Computed values

At the r2SCAN ΔSCF level, an In atom (with a share of the trapped electrons; neighbours O at 2.15, 2.16, 2.22 and 2.31 Å; nearest metal In at 2.82 Å; 2.38 Å from the defect) at interstitial H (charge -1; as a hydroxyl; nearest metals Zn at 2.3 Å, In at 2.4 Å, In at 2.7 Å, In at 2.8 Å and In at 3.0 Å) in amorphous In-Ga-Zn oxide (In:Ga:Zn = 3:1:2) (remark: not checked against measurements; a learned potential made the glass; metals trap two of the electrons, and in HSE06 such forms are almost never as stable as charge +1; includes a lasting rearrangement of the glass; without the cell's charged background, about 0.2 eV higher per unit of positive charge) shows an In 3d core-level binding energy shift relative to the In average in the defect-free film of -0.03 eV.

According to DFT (PBEsol), the band of the rock of SiH2 bonded to Cl and O (mixed with the twist of SiH2 bonded to Cl and O; one mode per cell) at the reacting site after the step O-H* + SiH2Cl2 → O-SiH2Cl* + HCl on hydroxylated α-Al$_{2}$O$_{3}$(0001) slab bearing 15.3 bridging OH per square nanometer of surface (supercell cross-section 1.4 nm²) (remark: not checked against measurements; the product may have lower forms; rough, from few k-points) has an infrared band strength per cell, summed over the two in-plane axes of 170 km/mol.

According to B2GP-PLYP-D3(BJ)//ωB97X-D3(BJ), the gas-phase dissociative ionization e⁻ + Hf(NHMe)(OMe)3 → Hf(OMe)3 + NHMe⁺ (rearranged) + 2 e⁻ (remark: not checked against measurements) has a thermochemical reaction threshold ΔE(0 K) of 10.15 eV.

According to r2SCAN+rVV10, a Pca2_1 ZrO$_{2}$ (001) slab in vacuum (12 cation layers) (c-axis polarization, per 27 Å² cell: 1 extra F⁻ on the positive side, 1 F in place of O on the negative side) (remark: not checked against measurements) has a relative change in interlayer spacing from the bulk value for cation layers 1 and 2 (layer 1 at the positive face of the polarisation) of -5.3 %, a relative change in interlayer spacing from the bulk value for cation layers 2 and 3 (layer 1 at the positive face of the polarisation) of -0.8 %, a relative change in interlayer spacing from the bulk value for cation layers 3 and 4 (layer 1 at the positive face of the polarisation) of -0.5 %, a relative change in interlayer spacing from the bulk value for cation layers 4 and 5 (layer 1 at the positive face of the polarisation) of -0.1 %, a relative change in interlayer spacing from the bulk value for cation layers 5 and 6 (layer 1 at the positive face of the polarisation) of -0.1 % and a relative change in interlayer spacing from the bulk value for cation layers 6 and 7 (layer 1 at the positive face of the polarisation) of 0.0 %.